First-principles data

formula & symmetry & case & functional & remark & result \\
\hline
monoclinic ZrO2 & P21/c & S on O's site, on the O site with 3 Zr neighbours at a mean 2.09 Å, net spin 0 μB at charge 0 and 1 μB at charge -1 & HISS & from an extrapolated curve; such values missed their lab check & relaxation energy (charge -1, from the geometry of charge 0) 0.68 eV; Huang Rhys factor (charge -1, from the geometry of charge 0) 14 \\
aqueous Si(CH3)3-OSi(CH3)2(OSi(CH3)3) & - & initial state, bond at the dash not yet attacked & B3LYP-D4/C-PCM & - & Si-O distance (bond to the leaving group) 1.665 Å \\
bare W(110) & - & reaction [C5H7O2]* + Hf(MeCp)2Me(OMe) → Me* + [C5H7O2]Hf(MeCp)2(OMe)* (Hf(MeCp)2Me(OMe) = methoxo(methyl)bis(methylcyclopentadienyl)hafnium) at a full inhibitor layer of acetylacetone (enol) (bound by Hacac → C5H7O2* + ½ H2; 2.7 per nm²), 1.48 nm² cell & rev-vdW-DF2//r²SCAN+rVV10 & not checked against measurements & reaction energy (from the separated reactants to the adsorbed products) 0.32 eV \\
amorphous SiO$_{2}$ surface bearing 4.1 OH groups per nm² & - & reaction O-H* + (O)2AlCl* → (O)3Al* + HCl (later ligand exchange; following O-H* + AlCl3 → O-AlCl2* + HCl and then O-H* + O-AlCl2* → (O)2AlCl* + HCl; the grafted Al is bonded to two O and one OH of the surface), surface cell area 1.45 nm² & r²SCAN+rVV10 & one patch of a glass that a learned potential made & Bader charge of the reacting O atom at the transition state -1.65 e; Bader charge of the reacting H atom at the transition state 0.41 e; Bader charge of the reacting Al atom at the transition state 2.57 e; Bader charge of the reacting Cl atom at the transition state -0.42 e \\
gas-phase dissociation Hf(MeCp) → Hf + MeCp & - & - & CCSD(T)//ωB97X-D3(BJ) & not checked against measurements; spin-contaminated; an atom's spin-orbit lowering may be too small & bond dissociation energy at 0 K 4.34 eV \\
free-standing (110) film of 3 cation layers cut from zinc blende (F-43m) AlN & - & Miller indices referred to a 4.4 × 4.4 × 4.4 Å cell, clean surface & HSE06 on r²SCAN+rVV10 geometries & not checked against measurements; the k-mesh can miss a band edge & ionisation energy (mean of both faces) 5.84 eV; electron affinity (mean of both faces) 3.04 eV; calculated band gap (counting any surface states) 2.79 eV \\
wurtzite AlN alloyed with Gd at 16.7% of the cation sites & - & (0001) thin film under 0% biaxial strain, one quasirandom Al$_{40}$Gd$_{8}$N$_{48}$ supercell & r²SCAN+rVV10 & this method missed its lab check & optical permittivity perpendicular to c 4.85; optical permittivity along c 4.97 \\
amorphous In-Ga-Zn-O (In:Ga:Zn = 3:1:1) & - & In atom (bonded to 5 O at 2.02 to 2.24 Å), defect-free, melt-quenched sample 1 & LAK on r²SCAN geometries & such values missed their lab check, which had only other elements; a learned potential made the glass & quadrupole coupling C_Q of ¹¹⁵In -266 MHz \\
lone Rh adatom on H/Si(110) with every first-layer Si atom bearing one H & - & including reactive configurations with the surface & GGA-PBEsol & the same calculation in r2SCAN+rVV10 missed its lab check; it reacts with the surface, and a lower structure may well be missing & binding energy against the free atom (positive if bound) 5.39 eV \\
gas-phase reaction Zr(CH2tBu)Cl3 → ZrCl3 + CH2tBu & - & - & a collision-limit estimate on ωB97M-V//PBE0-D3(BJ) & not checked against measurements & log10 of an upper bound on the high-pressure rate constant in s⁻¹ (200 °C) -11.5; log10 of an upper bound on the high-pressure rate constant in s⁻¹ (300 °C) -6.0; log10 of an upper bound on the high-pressure rate constant in s⁻¹ (400 °C) -2.2 \\
dissociation of adsorbed SiHBr$_{2}$ into adsorbed SiBr$_{2}$ and H on Si/Ti-terminated C54 TiSi$_{2}$(131) (a < b < c setting) & - & - & rev-vdW-DF2 & a reactant or product has no intact minimum & Si-H distance in the transition state (breaking bond) 2.19 Å; magnitude of the transition state's imaginary frequency (rigid slab) 659 cm-1; net Bader charge on the adsorbate in the transition state -0.91 e; zero-point correction to the forward barrier -0.08 eV \\
a-HfO$_{2}$ with an OH site density of 6.7 sites/nm² & - & reaction O-H* + HfCp2Me2 → O-Hf(C5H5)Me2* + CpH (HfCp2Me2 = bis(cyclopentadienyl)dimethylhafnium) at a full inhibitor layer of (dimethylamino)trimethylsilane (bound by SiMe3(NMe2) + H* → SiC3H9* + C2H7N; 2.5 per nm²), at a gas pressure of 10 Pa, in a 1.19 nm² simulation cell & transition-state theory on rev-vdW-DF2//r²SCAN+rVV10 & not checked against measurements; from a constrained structure, not a true saddle; one patch of a glass that a learned potential made; with estimated vibrations & log10 of the net rate per site in s⁻¹, ignoring competing reactions (150 °C) -24.6; log10 of the net rate per site in s⁻¹, ignoring competing reactions (250 °C) -20.4; log10 of the net rate per site in s⁻¹, ignoring competing reactions (350 °C) -17.5 \\